Simulation summary

Sr3AuAl3Ge2 (space group P-62m) by r2SCAN => colour CIELAB (L*) 81, colour CIELAB (a*) -2, colour CIELAB (b*) 5, colour CIELAB (C*) 6
Al2Nb2Hf (space group P4/mbm) by r2SCAN => colour CIELAB (L*) 73, colour CIELAB (a*) 0.00, colour CIELAB (b*) -2, colour CIELAB (C*) 2
AlPt2TiCa (space group I-4m2) by r2SCAN => colour CIELAB (L*) 76, colour CIELAB (a*) -2, colour CIELAB (b*) 0.00, colour CIELAB (C*) 2
CuSc2Si (space group Amm2) by r2SCAN => colour CIELAB (L*) 77, colour CIELAB (a*) -1, colour CIELAB (b*) 10, colour CIELAB (C*) 10
ZnPd2Sr6 (space group P-31m) by r2SCAN => colour CIELAB (L*) 85, colour CIELAB (a*) -5, colour CIELAB (b*) 15, colour CIELAB (C*) 16
PdRh2Y3 (space group P4/mmm) by r2SCAN => colour CIELAB (L*) 74, colour CIELAB (a*) 6, colour CIELAB (b*) 13, colour CIELAB (C*) 15
ordered Sc3CSe1.5S0.5 (space group C2/m) by r2SCAN => colour CIELAB (L*) 65, colour CIELAB (a*) -6, colour CIELAB (b*) -1, colour CIELAB (C*) 6
Ga5RhSc6 (space group Cmmm) by r2SCAN => colour CIELAB (L*) 78, colour CIELAB (a*) 0.00, colour CIELAB (b*) 4, colour CIELAB (C*) 4
Sc5SeS5 (space group C2/m) by r2SCAN => colour CIELAB (L*) 35, colour CIELAB (a*) 20, colour CIELAB (b*) -18, colour CIELAB (C*) 27
YLa2C6 (space group C2/m) by r2SCAN => colour CIELAB (L*) 87, colour CIELAB (a*) -2, colour CIELAB (b*) 53, colour CIELAB (C*) 53
LiTi2O4 (space group P2/m) by r2SCAN+U => colour CIELAB (L*) 36, colour CIELAB (a*) -2, colour CIELAB (b*) -9, colour CIELAB (C*) 9
WGa4 (space group Im-3m) by r2SCAN => colour CIELAB (L*) 73, colour CIELAB (a*) -3, colour CIELAB (b*) -5, colour CIELAB (C*) 6